formula  space group  system  theory  average nearest-neighbour interatomic distance [Å]  slab thickness d between the centres of the outermost atoms [Å]  minimum interatomic distance [Å]
γ-stannous fluoride(001) surface  -  film 10.2 angstroms in thickness  PBEsol  2.102  8.110  2.080
copper(110) surface  Fm-3m, cubic  film 6.3 angstroms in thickness  PBEsol  2.442  4.857  2.429